We ran r²SCAN on an O atom (bonded to 1 In, 1 Ga and 2 Zn; 2.36 Å from the defect) at interstitial H (charge +1; as a hydroxyl; nearest metals Ga at 2.4 Å, Zn at 2.5 Å, Zn at 2.6 Å, In at 2.9 Å and Zn at 2.9 Å) in amorphous InGaZnO$_{4}$ quenched at 270 K/ps (remark: not checked against measurements; a learned potential made the glass; includes a lasting rearrangement of the glass; without the cell's charged background, about 0.2 eV higher per unit of positive charge; with the core hole its sign may differ) and found that its initial-state O 1s core-level binding energy shift relative to the O average in the defect-free film is -0.49 eV and its initial-state O 1s core-level binding energy shift relative to the same atom in the defect-free structure is 0.04 eV.